DFT results

With LDA, we obtain for Te2Se (space group Pnnm) (remark: doubtful: it includes the strain energy of another functional's geometry) an energy difference ΔE with respect to the R3m phase of 82.76 meV per atom.
With LDA, we obtain for V4Au (space group I4/m) (using the Ta4Au cell parameters) a density of states within about 0.2 eV of the Fermi energy of 1.266 states/eV per atom.
With HSE06, we obtain for Mg3Pt2In (space group P4/mmm) an average volume per atom of 17.7 Å³ per atom.
Calculations on Pd7Cu (space group Fm-3m) with EAM (force field) yield a longitudinal wave velocity of the polycrystalline aggregate of 4.693 km/s, a transverse wave speed cT in a polycrystalline solid of 2.089 km/s and a ΘD (elastic) of 288.3 K.